When Re substituting for Si (site 1 of 2) in SiO2 [Ibam] (1 in 12) is calculated with SCAN+rVV10, the net spin moment of the cell is 1 μB and the largest spin moment on one atom is 0.791 μB.
We ran MS-PBEl on neutral Hg on the S site (site 1 of 5) in monoclinic ordered Cd0.2Hg0.6Zn0.2S [Cm] (30-atom cell) (remark: doubtful) and found that its net spin moment of the cell is 0.371 μB and its largest spin moment on one atom is 0.044 μB.
When an O atom occupying a F lattice site in tetragonal LiF [I4/mmm] (under -1.6% of biaxial strain in the (001) plane, 25% O) is calculated with r2SCAN, the net spin moment of the cell is 1 μB and the largest spin moment on one atom is 0.771 μB.
We ran r2SCAN+D3(BJ) on a Sn atom occupying a P lattice site (site 1 of 2) in monoclinic NaP4N7 [C2/c] (1 in 16) and found that its net spin moment of the cell is 1 μB and its largest spin moment on one atom is 0.451 μB.
We ran r2SCAN+rVV10 on an Au atom occupying a Ti lattice site in ramsdellite TiO2 [Pnma] (1 in 8) and found that its net spin moment of the cell is 1 μB and its largest spin moment on one atom is 0.378 μB.
We ran PBEsol on a Br atom occupying a Cl lattice site (next to 1 Co) in tetragonal Cs3CoCl5 [I4/mcm] (1 in 20) and found that its net spin moment of the cell is 12 μB and its largest spin moment on one atom is 2.363 μB.
We ran mBJ on V substituting for Ag in alpha-AgGaO2 [R-3m] (1 in 7) and found that its net spin moment of the cell is 2 μB and its largest spin moment on one atom is 1.925 μB.
When H substituting for O (site 4 of 4) in Ba2ZnSi2O7 [C2/c] (1 in 14) is calculated with r2SCAN+D3(BJ), the net spin moment of the cell is 1 μB and the largest spin moment on one atom is 0.103 μB.
When N substituting for O (4-fold site) in GdO2 [C2/m] (1 in 16) is calculated with r2SCAN (remark: doubtful: the run may have ended in a false, metastable or unconverged electronic or spin state), the net spin moment of the cell is 57 μB.
When Sr substituting for Rb in vacancy-ordered double perovskite Rb2PtCl6 [Fm-3m] (1 in 8) is calculated with r2SCAN+D3(BJ) (remark: doubtful), the net spin moment of the cell is 0.250 μB and the largest spin moment on one atom is 0.033 μB.
When Ba substituting for K (6-fold site) in K2NaBP2 [C2/m] (1 in 12) is calculated with r2SCAN, the net spin moment of the cell is 1 μB and the largest spin moment on one atom is 0.103 μB.
When a neutral As vacancy (site 3 of 3) in monoclinic InGa6P4As3 [Cm] (42-atom cell) is calculated with r2SCAN (remark: doubtful), the net spin moment of the cell is 1 μB and the largest spin moment on one atom is 0.112 μB.
When a neutral O vacancy (site 4 of 4) in orthorhombic NaNpCO5 [Pmn2_1] (32-atom cell) is calculated with PBEsol, the net spin moment of the cell is 8 μB and the largest spin moment on one atom is 1.524 μB.
We ran EV93 on a neutral Mn-on-Sn antisite in ZnMn2SnO6 [R3] (40-atom cell) and found that its net spin moment of the cell is 34.98 μB and its largest spin moment on one atom is 4.286 μB.
When a Sb atom occupying a Ca lattice site in orthorhombic CaLu2O4 [Cmcm] (1 in 4) is calculated with mBEEF, the net spin moment of the cell is 1 μB and the largest spin moment on one atom is 0.358 μB.
When a neutral Pb vacancy (site 2 of 3) in trigonal Pb5SnSe6 [P-3m1] (36-atom cell) is calculated with LDA (remark: doubtful: the moment doesn't fit the electron count, so bands are partly filled on this k-mesh), the net spin moment of the cell is 0.671 μB and the largest spin moment on one atom is 0.025 μB.
When Bi substituting for Sn in Sn6SiO8 [F-43m] (8.33% Bi) is calculated with WC (remark: doubtful), the net spin moment of the cell is 0.333 μB and the largest spin moment on one atom is 0.026 μB.
We ran PBEsol+SOC on a Co atom occupying a Ti lattice site in antiferrodistortive SrTiO3 (1 in 8) and found that its net spin moment of the cell is 0.988 μB, its largest spin moment on one atom is 0.695 μB and its largest orbital moment on one atom, in size is 0.391 μB.
When a Se atom occupying a Br lattice site in orthorhombic TaCl3Br [Immm] (1 in 8) is calculated with PBEsol, the net spin moment of the cell is 1 μB and the largest spin moment on one atom is 0.473 μB.
When a Ge atom occupying a Nb lattice site in triclinic Nb2O5 [P-1] (1 in 8) is calculated with r2SCAN+D3(BJ), the net spin moment of the cell is 1 μB and the largest spin moment on one atom is 0.793 μB.
When Re substituting for Pt (site 2 of 3) in PtS [P42/m] (1 in 16) is calculated with BEEF-vdW, the net spin moment of the cell is 0.999 μB and the largest spin moment on one atom is 0.736 μB.
When a Bi atom occupying a Se lattice site (site 2 of 2) in trigonal RbSe [P31m] (1 in 18) is calculated with r2SCAN, the net spin moment of the cell is 1 μB and the largest spin moment on one atom is 0.315 μB.
When Ga substituting for Si (site 1 of 3) in Zr2Co12Si7 [P-6] (1 in 14) is calculated with PBEsol (remark: doubtful: the moment doesn't fit the electron count, so bands are partly filled on this k-mesh), the net spin moment of the cell is 1.137 μB and the largest spin moment on one atom is 0.087 μB.
We ran PBEsol on Cr substituting for Sn in Ba3Sn2O7 [I4/mmm] (1 in 4) and found that its net spin moment of the cell is 2 μB and its largest spin moment on one atom is 1.692 μB.
We ran PBEsol+U on Br substituting for Si in C40 CrSi2 [P6222] (1 in 18) (remark: doubtful: the moment doesn't fit the electron count, so bands are partly filled on this k-mesh) and found that its net spin moment of the cell is 14.24 μB and its largest spin moment on one atom is 2.194 μB.
When a neutral O vacancy (next to 1 Hf and 2 Ti) in Hf2TiGeO8 [P2/m] (24-atom cell) is calculated with r2SCAN, the net spin moment of the cell is 2 μB and the largest spin moment on one atom is 0.483 μB.
We ran r2SCAN on a Ge atom occupying a P lattice site (6-fold site) in monoclinic Ca3Al2P4 [C2/c] (1 in 16) and found that its net spin moment of the cell is 1 μB and its largest spin moment on one atom is 0.256 μB.
When a neutral As vacancy in monoclinic TeAsI [C2/m] (36-atom cell) is calculated with rVV10 (remark: doubtful: the moment doesn't fit the electron count, so bands are partly filled on this k-mesh), the net spin moment of the cell is 0.745 μB and the largest spin moment on one atom is 0.228 μB.
When a neutral Mg vacancy (site 1 of 3) in Mg3CdZn3O7 [Cm] (28-atom cell) is calculated with PBEsol (remark: doubtful: the run may have ended in a false, metastable or unconverged electronic or spin state), the net spin moment of the cell is 2 μB.
When a Fe atom occupying a Ga lattice site (site 1 of 2) in orthorhombic ordered In0.25Ga0.5Al0.25As [Pmm2] (1 in 8) is calculated with WC (remark: doubtful: the moment doesn't fit the electron count, so bands are partly filled on this k-mesh), the net spin moment of the cell is 4.379 μB and the largest spin moment on one atom is 3.450 μB.
We ran B3PW91 on a Sb atom occupying a Cd lattice site in tetragonal ordered Mg0.5Cd0.25Zn0.25Te [I-42m] (1 in 4) (remark: doubtful) and found that its net spin moment of the cell is 1 μB.
When an Au atom occupying a Hg lattice site in orthorhombic TlHgAsS3 [Cmce] (1 in 4) is calculated with DD-r2SCANH (remark: doubtful), the net spin moment of the cell is 0.500 μB and the largest spin moment on one atom is 0.156 μB.